Relaxed structures from a DFT study of Ge on In's site at the In core of the 90° Shockley partial in InP (F-43m)

They can include metastable forms and reference structures, such as a clean host or a free molecule. Learned potentials proposed many of the starting structures, and made any amorphous part.

The defect in the dipole's cell (GeIn287P288, charge +1), relaxed in r2SCAN:
576
Lattice="20.4103 -20.5032 0.021 22.9027 20.5032 -0.0398 0 0 16.707" pbc="T T T"
In 23.599 -16.649 0.019
In 18.696 -13.236 0.01
P 11.416 -10.665 0.025
In 21.088 -9.821 0.004
P 21.138 -7.262 0.003
P 28.303 -7.271 -0.001
In 8.945 -6.356 0.013
In 23.548 -6.402 0
In 30.703 -6.435 0.021
P 30.783 -3.869 0.008
P 37.693 -3.932 -0.002
P 8.842 -3.79 0.005
P 23.697 -3.841 -0.005
In 3.966 -2.975 0.012
In 18.934 -2.986 -0.004
P 3.573 -0.431 0.041
In 8.171 0.436 0.015
P 36.874 2.937 -0.007
P 7.92 2.995 -0.009
P 22.069 2.989 -0.013
In 17.369 3.899 -0.01
In 24.486 3.866 -0.015
P 17.435 6.441 0.001
P 24.598 6.422 -0.008
P 31.881 6.363 0.038
In 19.829 7.281 -0.007
In 27.018 7.269 -0.002
In 34.304 7.254 -0.005
P 12.647 9.788 -0.016
P 19.84 9.832 0.001
P 27.053 9.832 -0.007
In 15.041 10.624 0.03
In 22.236 10.695 -0.011
In 29.471 10.689 0.006
P 22.185 13.253 -0.017
P 29.439 13.255 -0.013
In 17.391 14.023 -0.005
In 24.59 14.108 -0.022
In 19.639 17.492 -0.032
In 31.864 3.783 0.112
P 15.006 13.172 0.086
In 14.552 0.585 0.186
In 33.185 -3.09 0.288
P 33.933 -0.617 0.903
In 12.05 0.597 1.421
P 36.007 -0.63 1.743
P 12.748 -3.714 1.921
In 12.67 -6.295 2.027
P 30.05 -0.499 2.005
In 25.386 0.446 1.989
In 40.858 0.448 2.035
P 11.417 3.031 2.007
In 13.781 3.94 2.045
In 9.062 7.282 2.032
P 22.861 20.061 2.038
P 17.622 -17.508 2.089
In 20.03 -16.648 2.096
P 19.912 -14.094 2.093
P 27.079 -14.058 2.071
In 15.028 -13.265 2.099
In 22.316 -13.237 2.094
P 15.035 -10.685 2.094
P 22.285 -10.683 2.088
P 29.448 -10.682 2.076
In 31.859 -9.901 2.087
In 10.211 -9.755 2.115
In 17.463 -9.824 2.096
In 24.687 -9.829 2.085
P 31.845 -7.364 2.091
P 17.518 -7.257 2.099
P 24.723 -7.274 2.084
P 10.226 -7.164 2.101
In 19.945 -6.404 2.092
In 27.121 -6.425 2.083
P 27.228 -3.866 2.074
P 5.22 -3.816 2.11
P 20.1 -3.844 2.096
In 36.515 -3.144 2.102
In 22.526 -2.97 2.08
In 29.623 -3.041 2.092
In 7.641 -2.917 2.145
In 15.28 -2.929 2.054
P 15.9 -0.441 2.112
P 22.944 -0.429 2.055
In 4.776 0.438 2.135
In 18.276 0.427 2.103
P 4.378 2.979 2.076
P 18.5 2.983 2.077
P 25.706 2.993 2.06
In 35.541 3.723 2.081
In 28.161 3.826 2.071
In 6.735 3.904 2.057
In 20.895 3.854 2.079
P 35.505 6.321 2.071
P 21.002 6.411 2.083
P 28.241 6.395 2.08
P 13.838 6.472 2.08
In 30.674 7.243 2.131
In 16.244 7.262 2.092
In 23.402 7.281 2.082
P 16.244 9.807 2.113
P 23.435 9.84 2.08
P 30.704 9.827 2.095
In 18.636 10.661 2.092
In 25.845 10.698 2.081
P 18.587 13.214 2.093
P 25.81 13.261 2.072
In 20.972 14.086 2.075
In 28.225 14.126 2.08
P 20.841 16.643 2.057
In 23.228 17.512 2.05
In 34.226 -6.542 2.221
P 7.229 -0.375 2.23
P 33.031 2.886 2.25
P 34.167 -4.004 2.409
In 32.352 0.416 2.651
P 12.302 -0.416 3.823
In 28.829 0.428 4.037
In 37.091 0.427 3.991
P 13.858 -7.178 4.148
In 11.638 -2.882 4.082
P 26.443 -0.44 4.129
P 39.576 -0.436 4.056
P 14.919 2.972 4.114
P 36.848 2.971 4.149
In 39.287 3.839 4.131
In 10.258 3.934 4.109
P 10.255 6.475 4.116
P 24.438 16.649 4.144
In 19.641 17.527 4.134
P 21.222 -17.52 4.184
In 23.617 -16.656 4.19
P 16.275 -14.104 4.18
P 23.504 -14.104 4.182
In 18.696 -13.247 4.18
In 25.897 -13.249 4.179
P 11.416 -10.67 4.195
P 18.678 -10.687 4.178
P 25.854 -10.7 4.176
In 28.25 -9.872 4.168
In 13.831 -9.764 4.171
In 21.091 -9.831 4.178
P 21.141 -7.273 4.175
P 28.249 -7.332 4.173
In 30.661 -6.594 4.185
In 16.311 -6.364 4.18
In 23.549 -6.411 4.172
In 9.026 -6.232 4.197
P 30.642 -4.071 4.164
P 23.689 -3.853 4.166
P 37.707 -3.904 4.203
P 16.43 -3.801 4.185
P 9.059 -3.622 4.205
In 3.937 -2.992 4.189
In 18.9 -2.965 4.176
In 26.093 -2.988 4.16
P 3.546 -0.447 4.182
P 19.358 -0.434 4.23
In 1.138 0.435 4.155
In 14.7 0.402 4.182
In 21.791 0.436 4.174
P 29.354 2.949 4.182
P 22.083 2.988 4.162
P 7.867 3.097 4.152
In 17.309 3.831 4.159
In 24.501 3.857 4.152
P 17.406 6.389 4.178
P 24.613 6.42 4.163
P 31.876 6.356 4.243
In 19.802 7.249 4.171
In 34.306 7.243 4.164
In 12.652 7.287 4.167
In 27.032 7.282 4.165
P 12.641 9.825 4.173
P 19.827 9.805 4.175
P 27.078 9.852 4.164
In 15.051 10.613 4.21
In 22.222 10.677 4.17
In 29.499 10.734 4.176
P 22.174 13.235 4.163
P 29.507 13.317 4.161
In 17.395 14.043 4.187
In 24.575 14.093 4.158
In 31.847 3.775 4.332
P 15.028 13.152 4.263
In 8.342 0.579 4.393
In 32.927 -3.126 4.488
P 32.252 -0.636 5.127
In 10.837 0.585 5.632
P 30.173 -0.633 5.948
P 36.123 -0.503 6.134
In 29.584 -3.128 6.238
In 40.826 0.434 6.15
In 25.355 0.46 6.245
P 11.429 3.03 6.168
In 20.888 3.84 6.246
In 13.819 3.857 6.216
In 28.126 3.857 6.244
P 13.834 6.412 6.236
In 9.065 7.278 6.214
P 25.803 13.245 6.244
In 20.973 14.094 6.249
In 28.216 14.106 6.242
P 20.837 16.654 6.227
In 23.225 17.524 6.23
P 22.863 20.075 6.203
P 17.598 -17.518 6.263
In 20.014 -16.66 6.27
P 19.901 -14.104 6.272
P 27.083 -14.07 6.28
In 15.069 -13.22 6.267
In 22.309 -13.249 6.272
P 15.051 -10.653 6.254
P 22.277 -10.692 6.27
P 29.449 -10.681 6.258
In 31.853 -9.878 6.286
In 10.213 -9.759 6.284
In 17.478 -9.813 6.262
In 24.679 -9.84 6.268
P 17.53 -7.254 6.253
P 24.709 -7.285 6.266
P 31.845 -7.339 6.298
P 10.226 -7.167 6.285
In 27.109 -6.454 6.265
In 19.954 -6.403 6.26
In 12.67 -6.298 6.261
P 27.192 -3.9 6.261
P 5.204 -3.842 6.267
P 20.106 -3.848 6.252
P 12.74 -3.712 6.262
In 36.507 -3.05 6.275
In 22.531 -2.978 6.255
In 7.612 -2.917 6.279
In 15.249 -2.914 6.296
P 22.948 -0.439 6.262
In 4.627 0.429 6.307
In 18.117 0.433 6.301
P 4.375 2.983 6.262
P 18.481 2.977 6.251
P 25.686 3.005 6.252
In 35.635 3.846 6.278
In 6.747 3.887 6.263
P 20.998 6.401 6.257
P 28.23 6.418 6.262
P 35.554 6.407 6.253
In 16.23 7.245 6.268
In 23.402 7.268 6.25
In 30.661 7.27 6.307
P 16.241 9.794 6.296
P 23.433 9.828 6.255
P 30.699 9.845 6.272
In 18.635 10.648 6.264
In 25.843 10.684 6.252
P 18.595 13.199 6.265
In 34.237 -6.531 6.366
P 6.996 -0.427 6.374
P 15.653 -0.377 6.403
P 33.216 2.941 6.431
P 34.191 -3.987 6.484
In 33.843 0.464 6.821
P 10.572 -0.446 8.01
In 29.128 0.436 8.191
In 37.358 0.404 8.167
In 28.276 -9.826 8.345
P 13.894 -7.228 8.324
In 16.336 -6.397 8.347
P 16.488 -3.842 8.339
P 23.696 -3.84 8.347
In 18.933 -2.985 8.347
In 26.102 -2.961 8.341
In 11.277 -2.912 8.258
P 39.745 -0.455 8.278
P 19.349 -0.449 8.347
P 26.641 -0.433 8.259
In 21.758 0.441 8.33
P 36.874 2.936 8.345
P 7.938 2.985 8.331
P 22.067 2.989 8.341
P 29.389 2.978 8.31
P 15 3.107 8.329
In 10.295 3.906 8.26
In 17.378 3.902 8.345
In 24.485 3.866 8.339
In 39.287 3.855 8.324
P 10.254 6.446 8.295
P 24.597 6.422 8.346
In 12.658 7.252 8.32
In 19.832 7.283 8.347
In 34.304 7.254 8.346
P 12.648 9.791 8.337
P 27.053 9.832 8.348
In 22.238 10.696 8.343
P 22.187 13.254 8.339
P 29.441 13.256 8.341
In 17.392 14.024 8.349
In 24.591 14.109 8.333
P 24.464 16.668 8.318
In 19.639 17.492 8.322
P 21.214 -17.522 8.361
In 23.605 -16.653 8.36
P 16.276 -14.09 8.36
P 23.509 -14.098 8.362
In 18.695 -13.235 8.359
In 25.901 -13.227 8.365
P 11.415 -10.664 8.375
P 18.673 -10.675 8.356
P 25.877 -10.675 8.359
In 13.842 -9.799 8.351
In 21.087 -9.821 8.355
P 21.137 -7.261 8.354
P 28.303 -7.272 8.354
In 8.948 -6.354 8.379
In 23.548 -6.401 8.353
In 30.703 -6.437 8.376
P 30.782 -3.87 8.362
P 37.694 -3.931 8.352
P 8.849 -3.791 8.39
In 3.971 -2.971 8.363
P 3.563 -0.431 8.446
In 1.123 0.43 8.368
In 8.215 0.425 8.443
P 17.44 6.444 8.356
P 31.881 6.363 8.392
In 27.017 7.269 8.353
P 19.842 9.834 8.356
In 15.042 10.626 8.383
In 29.471 10.69 8.363
P 15.006 13.174 8.44
In 14.563 0.595 8.538
In 31.864 3.783 8.465
In 33.185 -3.09 8.641
P 33.933 -0.617 9.254
In 12.061 0.606 9.765
P 36.006 -0.631 10.095
P 12.763 -3.722 10.276
In 25.386 0.446 10.342
P 11.425 3.036 10.346
P 17.618 -17.506 10.442
In 20.026 -16.644 10.447
P 19.906 -14.092 10.446
P 27.092 -14.106 10.445
In 22.309 -13.234 10.443
P 15.035 -10.685 10.445
P 22.283 -10.681 10.441
P 29.446 -10.69 10.43
In 31.857 -9.907 10.44
In 17.462 -9.824 10.447
In 24.684 -9.826 10.441
P 31.843 -7.369 10.446
P 17.518 -7.257 10.45
P 24.722 -7.271 10.439
In 19.945 -6.404 10.444
In 27.12 -6.425 10.437
In 12.678 -6.303 10.383
P 27.228 -3.867 10.428
P 20.101 -3.844 10.447
In 22.526 -2.969 10.432
In 29.623 -3.042 10.446
In 15.291 -2.936 10.407
P 30.051 -0.5 10.358
P 22.944 -0.428 10.409
In 40.842 0.449 10.391
P 4.377 2.985 10.434
P 18.5 2.981 10.435
P 25.706 2.994 10.414
In 35.541 3.722 10.433
In 6.752 3.847 10.4
In 28.161 3.827 10.425
In 13.787 3.947 10.391
In 20.896 3.854 10.435
P 35.505 6.32 10.422
P 21.003 6.412 10.438
P 28.241 6.395 10.435
P 13.836 6.476 10.431
In 9.061 7.275 10.377
In 16.244 7.263 10.445
In 23.405 7.284 10.437
P 23.44 9.846 10.435
In 18.635 10.661 10.446
In 25.851 10.709 10.434
P 18.586 13.213 10.447
P 25.824 13.275 10.426
In 20.971 14.085 10.429
In 28.24 14.15 10.43
P 20.839 16.642 10.412
In 23.225 17.511 10.403
P 22.837 20.057 10.398
In 15.027 -13.265 10.451
In 10.215 -9.764 10.469
P 10.235 -7.175 10.456
P 5.248 -3.78 10.466
In 36.514 -3.145 10.455
In 7.678 -2.889 10.541
P 15.883 -0.443 10.481
In 18.265 0.425 10.467
In 4.791 0.453 10.525
In 30.674 7.243 10.485
P 16.243 9.807 10.468
P 30.705 9.826 10.451
In 34.224 -6.544 10.575
P 33.031 2.885 10.603
P 34.165 -4.005 10.762
P 7.308 -0.304 10.761
In 32.352 0.415 11.003
P 12.252 -0.417 12.17
In 37.082 0.427 12.345
In 11.659 -2.902 12.435
P 39.563 -0.439 12.41
In 28.83 0.428 12.39
In 10.257 3.91 12.435
P 21.217 -17.514 12.535
In 23.607 -16.641 12.538
P 16.272 -14.104 12.533
P 23.497 -14.094 12.534
In 25.895 -13.255 12.527
In 18.691 -13.245 12.533
P 11.419 -10.677 12.549
P 18.675 -10.686 12.531
P 25.854 -10.706 12.528
In 28.249 -9.875 12.521
In 13.834 -9.77 12.525
In 21.088 -9.829 12.53
P 21.14 -7.272 12.527
P 28.248 -7.335 12.527
P 13.864 -7.185 12.504
In 30.66 -6.596 12.539
In 16.316 -6.369 12.535
In 23.546 -6.406 12.524
P 30.641 -4.073 12.518
P 16.437 -3.805 12.54
P 23.688 -3.85 12.518
In 3.939 -2.988 12.54
In 18.905 -2.968 12.53
In 26.093 -2.987 12.513
P 3.52 -0.449 12.529
P 26.445 -0.44 12.481
In 1.116 0.44 12.503
In 14.672 0.407 12.544
In 21.792 0.437 12.528
P 29.355 2.948 12.536
P 7.875 2.956 12.53
P 14.91 2.972 12.466
P 22.084 2.988 12.517
P 36.845 2.97 12.502
In 17.308 3.829 12.515
In 39.283 3.84 12.484
In 24.502 3.859 12.507
P 10.234 6.447 12.468
P 17.402 6.387 12.532
P 24.614 6.423 12.517
In 19.8 7.248 12.525
In 34.307 7.238 12.517
In 12.639 7.267 12.519
In 27.033 7.285 12.519
P 12.631 9.808 12.527
P 19.827 9.804 12.529
P 27.079 9.856 12.518
In 22.223 10.678 12.523
In 29.5 10.737 12.529
P 22.177 13.236 12.516
P 29.509 13.324 12.514
In 17.39 14.038 12.541
In 24.578 14.095 12.511
P 24.441 16.651 12.496
In 19.636 17.524 12.487
In 9.035 -6.258 12.551
P 37.702 -3.908 12.557
P 9.094 -3.646 12.562
P 19.359 -0.435 12.586
P 31.877 6.354 12.597
In 15.042 10.603 12.563
P 15.022 13.144 12.617
In 31.847 3.774 12.686
In 32.927 -3.127 12.842
Ge 8.341 0.627 12.761
P 32.253 -0.637 13.481
In 10.866 0.59 14.001
P 30.174 -0.633 14.301
P 36.122 -0.503 14.491
P 7.053 -0.335 14.52
In 40.815 0.433 14.502
P 11.392 3.034 14.521
P 22.849 20.073 14.549
P 17.594 -17.518 14.616
In 20.009 -16.658 14.623
P 19.896 -14.102 14.625
P 27.086 -14.094 14.615
In 15.069 -13.222 14.623
In 22.301 -13.244 14.626
P 15.052 -10.655 14.611
P 22.274 -10.689 14.622
P 29.447 -10.689 14.61
In 31.852 -9.883 14.64
In 10.217 -9.769 14.638
In 17.479 -9.815 14.618
In 24.675 -9.834 14.614
P 17.532 -7.256 14.61
P 24.708 -7.281 14.616
P 10.234 -7.179 14.639
In 27.109 -6.453 14.617
In 19.956 -6.404 14.615
In 12.677 -6.307 14.615
P 27.191 -3.899 14.614
P 5.226 -3.806 14.619
P 20.108 -3.849 14.608
P 12.752 -3.718 14.616
In 29.584 -3.128 14.591
In 36.506 -3.052 14.629
In 22.532 -2.978 14.61
In 7.641 -2.89 14.585
P 22.952 -0.439 14.614
In 4.627 0.456 14.614
In 25.359 0.46 14.598
P 4.362 3.001 14.611
P 18.479 2.977 14.606
P 25.688 3.005 14.605
In 13.811 3.842 14.57
In 20.888 3.841 14.601
In 35.634 3.845 14.633
In 6.742 3.863 14.631
In 28.127 3.857 14.597
P 13.819 6.397 14.591
P 20.999 6.402 14.61
P 28.231 6.418 14.615
P 35.554 6.406 14.609
In 16.22 7.236 14.621
In 9.063 7.271 14.573
In 23.403 7.272 14.604
P 16.235 9.786 14.648
P 23.438 9.834 14.608
P 30.7 9.845 14.624
In 18.63 10.642 14.617
In 25.849 10.694 14.606
P 18.592 13.195 14.618
P 25.816 13.26 14.597
In 20.97 14.092 14.601
In 28.23 14.13 14.598
P 20.834 16.652 14.578
In 23.221 17.523 14.58
P 31.843 -7.344 14.651
In 34.235 -6.534 14.72
In 15.26 -2.917 14.651
In 18.114 0.432 14.654
In 30.661 7.269 14.66
P 34.19 -3.99 14.838
P 15.645 -0.377 14.753
P 33.216 2.94 14.785
In 33.843 0.463 15.176
P 10.537 -0.449 16.339
In 29.128 0.436 16.544
In 37.359 0.404 16.524
In 11.272 -2.924 16.598
P 39.746 -0.455 16.635
P 26.642 -0.433 16.612
In 10.28 3.905 16.64
P 21.212 -17.523 16.71
P 16.276 -14.091 16.716
P 23.506 -14.095 16.711
In 25.895 -13.217 16.695
P 18.673 -10.676 16.712
P 25.875 -10.667 16.698
In 13.843 -9.8 16.706
In 28.276 -9.825 16.697
P 13.895 -7.229 16.682
In 16.337 -6.397 16.703
P 16.488 -3.843 16.698
In 26.103 -2.961 16.695
P 19.356 -0.451 16.693
In 1.128 0.429 16.698
In 21.764 0.44 16.68
P 29.389 2.978 16.664
P 14.989 3.1 16.684
In 39.287 3.854 16.679
P 10.252 6.444 16.654
In 12.656 7.249 16.681
P 24.46 16.667 16.667
